At the rev-vdW-DF2 on r2SCAN+rVV10 geometries level, the reaction Si-Si + HBr → Si-Br + H-Si of one molecule with one Si-Si bond in Si₄₀C₄₄H₆₀ model of a-SiC:H at 42 at% H (at the bond with the lowest transition state found) (remark: barely checked against measurements; the glass is a bond-switching model; probably about 0.2 eV too low, to judge by coupled cluster on molecules) shows an activation energy relative to the molecule's lowest-energy state next to the bond of 0.71 eV.
At the harmonic transition-state theory on rev-vdW-DF2 level, Cl transfer to the surface (Al(CH₃)₂Cl* → Al(CH₃)₂* + Cl*) on the Al-terminated Al₃Ta(110) slab with a preadsorbed F layer of 15.1 atoms nm⁻² (1.4 nm² cell) (remark: this method missed its lab check on clean surfaces' barriers; the surface itself rearranges; the layer rearranges into a lower form than its reference; the layer has a lower arrangement that the search missed; counts from the reactant's rearranged layer; the search may have missed a lower arrangement of the layer; may include a further rebuilding of the surface; may be too fast, as any rise to the separated fragments isn't counted) shows a lg(k_fwd/s⁻¹) at 200 °C of 12.1, a lg(k_fwd/s⁻¹) at 300 °C of 12.2 and a lg(k_fwd/s⁻¹) at 400 °C of 12.3.
According to LDA, Pca2₁ ZrO₂ with Zn on 6.25% and Mo on 6.25% of the cation sites (stress-free, one quasi-random Zr28Zn2Mo2O64 cell, uniform polarization reversal with oxygen crossing the cation planes, through Pbcm) (remark: not checked against measurements) has a polarization switching barrier of 109.1 meV per formula unit, a ΔE between final and initial polarization states, E_final − E_initial, with dopants kept on their original sites of 3.4 meV per formula unit and a spontaneous polarization Ps (half the switched charge along c) of 67.9 μC cm⁻².
At the r2SCAN level, a Ga atom (bonded to 5 O at 1.92 to 1.95 Å) in amorphous mixed oxide of indium, gallium and zinc in the atomic proportions 3:2:1 (defect-free, quenched sample 3) (remark: such values missed their lab check; a learned potential made the glass) shows a ⁷¹Ga QCC (C_Q) of 12.9 MHz and a quadrupolar asymmetry parameter ηQ of 0.87.
At the r2SCAN+rVV10//rev-vdW-DF2 level, the surface step CpAlCl2(a) → AlCl₂(a) + Cp(a) on a RuAl(110) slab terminated by both Al and Ru (remark: the same calculation in rev-vdW-DF2 missed its lab check; the slab's lower magnetic state isn't used) shows a transition-state energy referenced to the vapor-phase reactant of -3.20 eV.
According to r2SCAN, F diffusion along the coincidence interface of Rh(111) with N-terminated TiN(111) (matched at 16:13 surface cells, rotated by 13.9°, TiN strained by -0.4% and -0.4%) (remark: this method missed its lab check; an idealized interface) has a diffusion barrier of the F_RhV_Rh pair along [-101] of 1.74 eV and a diffusion barrier of the F_RhV_Rh pair along [1-21] of 1.74 eV.
According to LAK on r2SCAN geometries, an In atom (bonded to 5 O and 1 H; to 5 O without the defect; 2.09 Å from the defect) at interstitial H (charge -1; as H on metal; nearest metals Ga at 1.6 Å, In at 2.1 Å, Ga at 3.0 Å, Ga at 3.1 Å and Ga at 3.4 Å) in a-In-Ga-O (cation ratio In:Ga = 2:1) (remark: such values missed their lab check, which had only other elements; a learned potential made the glass; usually not the lowest form at this charge) has a ¹¹⁵In quadrupole coupling C_Q (eQV_zz/h) of -223 MHz.
At the transition-state theory with Eckart tunneling on ωB97M-V//ωB97X-D3(BJ) level, the gas-phase abstraction Rh(MeCp)(chd) + O → Rh(cyclo[CH2CHCHCHCHCH])(MeCp) + OH (chd: 1,3-cyclohexadiene) (remark: not checked against measurements; in ωB97M-V at 300 °C it's limited by collisions, so only an upper bound; overstated, as the saddle lies below the reactants; the pair may be trapped as a complex) shows a log10 k at 100 °C (high-pressure limit, k in cm³ molecule⁻¹ s⁻¹) of -9.2, a log10 k at 200 °C (high-pressure limit, k in cm³ molecule⁻¹ s⁻¹) of -9.2, a log10 k at 300 °C (high-pressure limit, k in cm³ molecule⁻¹ s⁻¹) of -9.2 and a log10 k at 400 °C (high-pressure limit, k in cm³ molecule⁻¹ s⁻¹) of -9.1.
At the rev-vdW-DF2 level, the reaction Cu(hfac)2(g) + Al(CH3CH(CH2)CH3)3(g) → CuAl(s) + 2 Hhfac(g) + 1/2 CH3CH(CH3)CH3(g) + 5/2 CH3C(CH2)CH3(g) (Hhfac: hexafluoroacetylacetone (enol), hfac: hexafluoroacetylacetonate) (remark: this method missed its lab check, putting depositions too far uphill) shows a ΔE_elec of reaction of -0.12 eV, a free energy of reaction, ΔGr, at 200 °C and a partial pressure of 1 bar for each gas of -2.67 eV, a free energy of reaction, ΔGr, at 300 °C and a partial pressure of 1 bar for each gas of -3.16 eV and a free energy of reaction, ΔGr, at 400 °C and a partial pressure of 1 bar for each gas of -3.64 eV.
According to PBEsol on HSE06 geometries, the complex formed by Sn on the Ga site and Zn on the Ga site in InGaZnO₄ (indium gallium zinc oxide) (space group P2/m) (Ga and Zn ordered in rows, charge +1, spin 1/2, about C1 symmetry, nucleus: Zn with 4 O at 1.95 to 2.11 Å, part of the defect, 2.11 Å from the atom with the most spin) (remark: the isotropic part lacks core polarization) has a ⁶⁷Zn isotropic hyperfine interaction A_iso of -7.94 MHz and a Zn-67 anisotropic HFCC A_dip (A∥ = A_iso + 2A_dip) of -0.60 MHz.
According to LDA, lanthanum- and yttrium-doped Pca2_1 Hf₀.₅Zr₀.₅O₂ with the two dopants on 6.25% and 6.25% of the cation sites respectively and 3.12% of the O sites vacant for charge compensation (stress-free, one quasi-random Hf14Zr14La2Y2O62 cell, single domain, axis 1 the long one and 3 along the polarization as counted from fluorite) (remark: not checked against measurements) has an elastic stiffness C44 of 72 GPa, an elastic stiffness C55 of 70 GPa and an elastic stiffness C66 of 97 GPa.
At the HISS level, Ni on the Ti site in anatase (titanium(IV) oxide) (net spin 0 μB at charge 0 and 1 μB at charge -1) (remark: the same atoms are lower as another defect; this method missed its lab check) shows a charge-state transition level (0/−1) referenced to the VBM of 1.29 eV and a charge-state transition level (0/−1) under the CBM of 3.17 eV.
At the r2SCAN+rVV10 level, a single hafnium atom on the TiN(111) surface capped by a full NH monolayer at the lattice sites of the next nitrogen layer (remark: the adatom is metastable, as it's lower once it enters or rearranges the surface; it has partly or wholly broken a bond of the surface; an idealized termination) shows a d_min(adatom–H) at the lowest-energy adsorption site of 1.91 Å, an adsorption height at the most stable site, measured from the clean surface's topmost atom of 0.24 Å, a Bader partial charge at the energetically preferred site of 2.21 e and an abs(μ_spin) on the adatom (Hirshfeld, lowest site) of 0.00 μ_B.
According to r2SCAN+rVV10, the band of the symmetric C-H stretch of CH3 bonded to C (2 modes per cell) at the reacting site after the step O-H* + SiMe3(NEt2) → O-SiMe2(NEt2)* + CH4 on a-SiO₂ surface at a coverage of 4.1 OH/nm² (1.5 nm² cell) (remark: not checked against measurements; one small patch, and a learned potential made the glass; the product may have lower forms) has an IR band intensity per simulation cell (electric field along the surface normal) of 11 km/mol.
According to rev-vdW-DF2, Rh(cod)Cp adsorbed on Rh(211) precovered with 11.2 H per nm² (1.78 nm² cell, cod: 1,5-cyclooctadiene) has a nearest-neighbour distance from adsorbate Rh to surface Rh of 2.66 Å, a nearest-neighbour C_ads–Rh_surf distance of 2.18 Å, a d_max(Rh-C) within the adsorbate of 2.20 Å and a longest carbon-carbon bond length in the adsorbate of 1.55 Å.
According to HSE06 on r2SCAN geometries, an O atom (bonded to 2 In and 2 Zn; to 1 In and 3 Zn without the defect; 2.58 Å from the defect) at an O vacancy holding one H (charge +1; as H on metal; the missing O was bonded to 1 In and 2 Zn; nearest metals Zn at 1.9 Å, Zn at 2.0 Å, In at 2.3 Å, Zn at 2.8 Å and Zn at 3.1 Å) in amorphous mixed oxide of indium, gallium and zinc in the atomic proportions 5:1:6 (remark: such values missed their lab check; a learned potential made the glass; includes a lasting rearrangement of the glass) has a ¹⁷O C_Q of 1.46 MHz.
According to r2SCAN+rVV10, a loss peak (mostly the antisymmetric N-H stretch of weakly hydrogen-bonded NH2 bonded to Si) in the infrared difference spectrum (after less before, reacting groups only, field normal to the surface, 20 cm-1 line width) of the step N-H* + RuCp2 → N-Ru(C5H5)* + CpH on β-Si₃N₄(0001) surface terminated with 6.0 NH₂ and 6.0 NH per nm² (1.5 nm² cell) (remark: not checked against measurements; the product may have lower forms) has a per-cell reduction in infrared intensity IIR, from peak height as a single-line equivalent of 4.2 km/mol.
At the r2SCAN level, Zr→Rh substitution (Zr in place of Rh) at the Σ3 (112)[1-10] symmetric tilt GB in CsCl-structure RhAl (one solute atom per 0.87 nm²) (remark: not checked against measurements) shows an impurity segregation energy at the most favourable site with respect to a substitutional lattice site in bulk RhAl (negative = exothermic) of -1.39 eV.
According to HSE06 on r2SCAN geometries, an In atom (bonded to 6 O at 2.06 to 2.38 Å) in a-In-Ga-O (cation ratio In:Ga = 3:1) (defect-free, quenched sample 7) (remark: such values missed their lab check, which had only other elements; a learned potential made the glass) has a ¹¹⁵In quadrupole coupling C_Q (eQV_zz/h) of -318 MHz.
At the r2SCAN+rVV10//rev-vdW-DF2 level, RuF₅* → RuF₄* + F* on Ru(0001) already carrying 4.9 × 10¹⁴ C₂H₅/cm² (1.02 nm² cell) (remark: the same calculation in rev-vdW-DF2 missed its lab check on clean surfaces' barriers; the layer has a lower arrangement that the search missed; the search may have missed a lower arrangement of the layer; further bonds break past the saddle) shows a coverage-induced shift of the transition-state energy from its clean-surface value, both relative to the gas phase of 0.06 eV.
At the HSE06 level, the complex formed by a C-site vacancy and the H interstitial in 4H-carborundum (on the hexagonal site of C, net spin 1 μB at charge +2 and 0 μB at charge +1, in a metastable form at charge +1) (remark: one charge is never the lowest (negative U); other motions may carry the capture; such barriers missed their lab check, and real ones can be far lower) shows an electron capture barrier from Marcus theory (initial charge state +2) of 0.99 eV.
According to PBEsol ΔSCF on r2SCAN geometries, N on O's site next to Ti on Mg's site in MgO (space group Fm-3m) (charge +1, atom: Ti with 1 N at 1.82 Å and 5 O at 2.04 to 2.25 Å, part of the defect) (remark: such values missed their lab check, which had only other elements) has a ΔEB(Ti 2p) relative to Ti_Mg (q = +2) of -1.44 eV.
At the PBE0-D3(BJ)//ωB97X-D3(BJ) level, the pre-reaction complex of the gas-phase oxidative addition Rh(CH₂CHCH₂)(CO) + HF → RhH(CH₂CHCH₂)F(CO) (singlet) (remark: not checked against measurements) shows a H(298 K) − ΣH(free reactants, 298 K) of -28.1 kJ mol⁻¹.
According to PBEsol with a finer k-mesh on r2SCAN+rVV10 geometries, (0001)-oriented wurtzite Al₀.₆₇Sc₀.₃₃N between short-circuited titanium-terminated TiN(111) electrodes (8 cation planes thick, ordered alloy with zigzag chains of the rarer cation, rock-salt TiN strained to fit the film, abrupt single-domain model, with Mo in place of the metal of the electrode's first plane at its top interface, polarized away from the top interface) (remark: the same calculation in HSE06 missed its lab check; the electrode is strained by up to 5.6%; an electrode reconstructed) has an n-type SBH (polarization away from the interface) of 0.67 eV, a Φn (P pointing toward the interface) of 1.42 eV, a hole barrier height for polarization directed away from the interface of 2.21 eV and an EF − EV at the interface that the polarisation points towards of 1.46 eV.
At the HSE06 level, the complex formed by Ca on the Hf site and Zr on the Hf site in monoclinic hafnium dioxide (charge -1, spin 1/2, about C1 symmetry, nucleus: Ca with 7 O at 2.20 to 2.39 Å, part of the defect, 2.36 Å from the atom with the most spin) (remark: this charge is never the stable one) shows a CQ(⁴³Ca) of -3.96 MHz, an electric field gradient asymmetry parameter of 0.62, a N↑ − N↓ in the atom's Voronoi cell of 0.014 electrons, a net s-electron spin within the atom's projector augmented-wave sphere of 0.004 electrons, an atomic p spin population ρp (PAW sphere) of 0.004 electrons and a d-projected spin magnetization within the atom's PAW sphere of 0.006 electrons.
According to r2SCAN, migration of the Ta interstitial in θ-aluminium oxide (space group C2/m) (path: the lowest for long-range travel along one line, charge +2) (remark: a rival form or path lies close; the supercell may bias an open shell's anisotropy; it may have changed its form; not checked against measurements) has an activation energy for migration under -2% biaxial strain in the (001) plane of 1.801 eV.
According to HISS, one H sitting in an O vacancy of amorphous In-Ti oxide having In:Ti = 5:1 (Fermi level at the conduction band minimum, against ½O2 and ½H2) (remark: a learned potential made the glass; not checked against measurements; single trapped electrons weren't searched, and may be lower in hybrids; some of its traps are shallow in r2SCAN, and may ionise in a larger cell; at some sites another trap is over 1 eV lower) has a SD of E_form over sites (charge state -1) of 0.82 eV.
According to r2SCAN, interstitial O close to the interface of Al₂O₃ on the Ga-terminated (001) surface of GaAs (6.2 Å into the amorphous Al2O3 from interface 1, the upper cation-terminated (001) face of GaAs against Al2O3, bonded to 1 Al + 1 O at charge 0, bonded to 3 Al at charge -2, Fermi level at the VBM of GaAs, against O2 molecules) (remark: one site in one model; the defect moves or rebonds away from this site; not converged with the cell's size; its depth differs with its charge; not checked against measurements) has an E_f (q = -2) of -0.82 eV.
According to r2SCAN-D4//ωB97X-D3(BJ), the gas-phase ion-pair formation e⁻ + Te(NMe2)(OH) → Te(OH)⁻ + NMe2⁺ (rearranged) + e⁻ (remark: not checked against measurements) has a 0 K thermochemical limit for the reaction of 6.03 eV.
According to r2SCAN, a Ga atom (bonded to 4 O; 3.94 Å from the defect) at an O vacancy with one H 2.5 Å away (charge -1; as H on metal; the missing O was bonded to 2 Ga and 1 Zn; the metals nearest to the vacant site are Ga at 1.4 Å, Zn at 1.6 Å, Ga at 2.9 Å, Ga at 3.4 Å and Zn at 3.4 Å) in amorphous mixed oxide of indium, gallium and zinc in the atomic proportions 2:3:1 (remark: not checked against measurements; a learned potential made the glass; metals trap two of the electrons, and in HSE06 such forms are almost never as stable as charge +1; without the cell's charged background, about 0.2 eV higher per unit of positive charge; with the core hole its sign may differ) has an initial-state Ga 1s core-level binding energy shift relative to the Ga average in the defect-free film of -0.17 eV and a Ga 1s binding energy shift in the initial-state approximation, relative to the same atom without the defect of -0.28 eV.
At the rev-vdW-DF2 level, CH3O adsorbed on Mo(110) precovered with 1.1 PhMe per nm² (1.75 nm² cell) shows a Bader net charge Q_ads of -0.64 e, an adsorbate-induced work function change of -0.21 eV and a highest-frequency harmonic mode of the adsorbate of 3000 cm^-1.
According to r2SCAN, an O atom (bonded to 2 Ga and 1 Zn; 3.65 Å from the defect) at interstitial H (charge -1; as H on metal; nearest metals Ga at 1.6 Å, Ga at 2.3 Å, Ga at 2.6 Å, Ga at 3.0 Å and Ga at 3.2 Å) in a-Ga-Zn-O (cation ratio Ga:Zn = 5:1) (remark: such values missed their lab check; a learned potential made the glass; usually not the lowest form at this charge) has a ¹⁷O C_Q of -5.54 MHz and a quadrupolar asymmetry parameter ηQ of 0.70.